According to DFT-PBEsol, ordered InAs0.75Sb0.25 (space group Cm, #8) (-0.8% uniaxial strain along [100]) has a longest In bond length in the first coordination shell of 2.797 Å and a mean transverse normal strain of 0.203 %. According to DFT-PBE, InSn (space group Cmme) (-4.5% biaxial strain in the (100) plane) has a longest In bond length in the first coordination shell of 3.572 Å and an out-of-plane strain normal to (100) of 8.993 %. At the DFT-PBEsol level, Al2Co6Fe3In (space group Immm, #71) (-3.6% biaxial strain in the (001) plane) shows a longest In bond length in the first coordination shell of 2.846 Å and an out-of-plane strain normal to (001) of 2.496 %. According to DFT-r2SCAN, In2O8PV (space group Amm2, #38) (+2.4% biaxial strain in the (001) plane) has a longest In bond length in the first coordination shell of 2.313 Å and an out-of-plane strain normal to (001) of -2.101 %. At the DFT-r2SCAN level, GaInTe4Zn (space group C2, #5) (+1.5% biaxial strain in the (001) plane) shows a longest In bond length in the first coordination shell of 2.828 Å and an out-of-plane strain normal to (001) of -0.582 %. According to DFT-PBE, In6Se7 (space group P2_1/m, #11) (+2% uniaxial strain along [100]) has a longest In bond length in the first coordination shell of 3.471 Å and a mean transverse normal strain of -0.632 %. At the DFT-PBEsol level, ordered In0.4Ga0.2Al0.4P (space group Cm, #8) (+0.75% biaxial strain in the (100) plane) shows a longest In bond length in the first coordination shell of 2.552 Å and an out-of-plane strain normal to (100) of -0.528 %. At the DFT-PBEsol level, AsIn3P2 (space group Cc, #9) (+1% uniaxial strain along [001]) shows a longest In bond length in the first coordination shell of 2.629 Å and a mean transverse normal strain of -0.280 %. According to DFT-r2SCAN, Ag3CuIn8 (space group C222, #21) has a longest In bond length in the first coordination shell of 3.763 Å. At the DFT-r2SCAN level, ordered Ga0.5In0.5As0.25Sb0.75 (space group Pm, #6) (-3% biaxial strain in the (100) plane) shows a longest In bond length in the first coordination shell of 2.796 Å and an out-of-plane strain normal to (100) of 1.646 %. At the DFT-r2SCAN level, Sc5InN6 (space group Cmmm) (+2% biaxial strain in the (100) plane) shows a longest In bond length in the first coordination shell of 2.393 Å and an out-of-plane strain normal to (100) of -1.190 %. At the DFT-PBEsol level, indium monochloride (InCl) (space group Cmcm, #63) (+1.2% uniaxial strain along [010]) shows a longest In bond length in the first coordination shell of 3.387 Å and a mean transverse normal strain of -0.325 %. According to DFT-r2SCAN, PbIn2O4 (space group Ama2) has a longest In bond length in the first coordination shell of 2.090 Å. At the DFT-PBE level, ordered In0.5Ga0.5P0.5As0.5 (space group Cm, #8) (-1.5% biaxial strain in the (001) plane) shows a longest In bond length in the first coordination shell of 2.667 Å and an out-of-plane strain normal to (001) of 1.168 %. At the DFT-PBE level, InN3Sc2 (space group Immm, #71) shows a longest In bond length in the first coordination shell of 2.356 Å. At the DFT-PBE level, ordered Sc0.5In0.25Al0.25N (space group C2/m, #12) (+2.4% uniaxial strain along [100]) shows a longest In bond length in the first coordination shell of 2.333 Å and a mean transverse normal strain of -0.420 %.